Simulation summary

The vacancy-W pair (VGa–WIn) in indium gallium zinc oxide (InGaZnO4) (space group P2/m) (Ga and Zn ordered in rows, charge +1, spin 1/2, on the In site with 6 O at a mean 2.19 Å, about C1 symmetry, nucleus: W with 7 O at 1.79 to 2.41 Å, part of the defect, 4.52 Å from the atom with the most spin) was studied in r2SCAN on HSE06 geometries (remark: transition-metal guests' couplings missed their lab check; not fully relaxed; the isotropic part lacks core polarization; in a test radical the isotropic part was over 25% off the all-electron value), where its axial ¹⁸³W hyperfine coupling b (A∥ = a + 2b) equals -0.03 MHz.

Within HSE06-D3//r2SCAN+rVV10, AlMe2Cl adsorbed on amorphous HfO2 with 6.7 F per nm² (undissociated, 0.84 molecules/nm²) (remark: not checked against measurements; one small patch, and a learned potential made the glass; the surface is metastable, as it has a lower form) is found to have an adsorption energy (against half a free [AlMe2Cl]2 molecule) of -1.45 eV.

The reaction O-[C4H12NSi]* + Hf(OtBu)4 → O-Hf(OtBu)3* + [C4H12NSi]OtBu (Hf(OtBu)4 = tetrakis(tert-butoxo)hafnium) at a full inhibitor layer of bis(dimethylamino)dimethylsilane (bound by SiMe2(NMe2)2 + H* → SiC4H12N* + C2H7N; 2.1 per nm²), less one molecule per cell, on a-SiO2 (4.1 OH/nm²) (surface cell area 1.45 nm²) was studied in HSE06-D3(BJ)//r2SCAN+rVV10 (remark: not checked against measurements; one patch of a glass that a learned potential made; the reference layer relaxed to a lower form; the slab has a lower form), where its reaction energy (from the separated reactants to the adsorbed products) equals -0.04 eV and its reaction energy (from the separated reactants to the separated products) equals 0.18 eV.

The reaction 1/2 S2(g) → S(surface) on initially unpassivated molybdenum (110) surface with sulfur adsorbed to an areal density of 7.2 atoms/nm² (0.84 nm² supercell) was studied in RPBE//r2SCAN+rVV10 (remark: r2SCAN+rVV10 missed its lab check), where its mean reaction energy (from zero up to this coverage) equals -3.12 eV and its mean reaction energy (from 4.8 per nm² up to this coverage) equals -2.76 eV.